Zr5Sb3As [P63/mcm] (element: Sb) was studied in r²SCAN+rVV10, where its span of antimony-121 isomer shifts δ over all sites equals 0.00 mm/s and its nuclear quadrupole coupling constant (NQCC) of ¹²¹Sb equals 4.48 mm/s.